Calculated properties

We ran r2SCAN meta-GGA on an interface-adjacent O vacancy for o-Hf$_{0.5}$Zr$_{0.5}$O$_2$(100) on a-SiO$_2$ (0.3 Å into the orthorhombic Hf0.5Zr0.5O2 from interface 1, at a site bonded to 1 Hf + 1 Si + 1 Zr) (remark: one site in one model; a metastable level in HSE06; the same calculation in HSE06 missed its lab check) and found that its CTL (+2/+1) relative to the o-Hf$_{0.5}$Zr$_{0.5}$O$_2$ VBM is 3.77 eV and its CTL (+1/0) relative to the o-Hf$_{0.5}$Zr$_{0.5}$O$_2$ VBM is 2.31 eV.